DFT results

Q: What does SevenNet-0 (machine-learned potential) give for PdFe5Co2 (Imm2) (remark: without LO-TO splitting)?
A: The top zone-centre optical mode is 357 cm-1.

Q: What does DFT (PBEsol) give for MnCrNb2 (Fm-3m) (remark: without LO-TO splitting)?
A: The top zone-centre optical mode is 269 cm-1.